First-principles data

orthorhombic Pb1 S1 Se1 Sn1 (Pmm2)
functional: SevenNet-l3i5 (machine-learned potential)
wavenumber of the lowest-lying optical phonon at the Brillouin zone centre (negative if imaginary): -107.9 cm⁻¹

rhombohedral Ag2 Cs1 F6 Rh1 (R-3)
functional: r²SCAN
wavenumber of the lowest-lying optical phonon at the Brillouin zone centre (negative if imaginary): 41.08 cm⁻¹
average high-frequency dielectric constant: 2.907
static refractive index n(0) averaged over directions: 1.705
refractive index difference ne − no: -0.021

trigonal Mo3 Se7 Ta1 Te1 (P3m1), at 4.5 GPa
functional: rVV10
wavenumber of the lowest-lying optical phonon at the Brillouin zone centre (negative if imaginary): 21.60 cm⁻¹

BeCd3O4 (I-42m)
functional: MACE-MPA-0 (machine-learned potential)
wavenumber of the lowest-lying optical phonon at the Brillouin zone centre (negative if imaginary): 84.99 cm⁻¹

monoclinic F3 W1 (C2/m), +2.4% isotropic strain within the (001) plane
functional: r2SCAN+rVV10
wavenumber of the lowest-lying optical phonon at the Brillouin zone centre (negative if imaginary): 180.3 cm⁻¹

orthorhombic As1 Nb1 P2 Ta2 (Amm2), uniaxial strain ∥ [001]: -3%
functional: r²SCAN
wavenumber of the lowest-lying optical phonon at the Brillouin zone centre (negative if imaginary): 138.9 cm⁻¹

Y2ZrN3 (P-3m1), at 4 GPa
functional: PBEsol
wavenumber of the lowest-lying optical phonon at the Brillouin zone centre (negative if imaginary): 140.2 cm⁻¹

cubic In1 N1 Y3 (Pm-3m), +2.25% biaxial strain parallel to (001), zero out-of-plane strain
functional: HSE06
wavenumber of the lowest-lying optical phonon at the Brillouin zone centre (negative if imaginary): 103.5 cm⁻¹